Calculated properties

[DFT-HSE06] Ca2NiPt3Sb4 in P-4m2: calculated band gap = 0.0 eV
[DFT-HSE06] CuP2Se6 in C2/c: calculated band gap = 0.0 eV
[r2SCAN+rVV10] CaLa2YSe4 in P2/m: calculated band gap = 0.0 eV
[DFT-HSE06] Na6GaP3 in P-1: calculated band gap = 1.8 eV
[DFT-HSE06] La2N2Se in C2/c: calculated band gap = 1.3 eV
[DFT-HSE06] Pt2SnGe in Pmmn: calculated band gap = 0.0 eV
[DFT-HSE06] CaAg3Te3 in R-3: calculated band gap = 0.0 eV
[DFT-r2SCAN] Y3ScAg2 in P4/mmm: calculated band gap = 0.0 eV
[DFT-r2SCAN] Ca2IrAu in P4/mmm: calculated band gap = 0.0 eV
[r2SCAN+rVV10] C4HClN2S2 in P21/c: calculated band gap = 1.7 eV
[DFT-HSE06] Sr2CaRuO6 in I4/m: calculated band gap = 0.9 eV
[GW (G₀W₀@HSE06)] B6C in R-3m: calculated band gap = 0.4 eV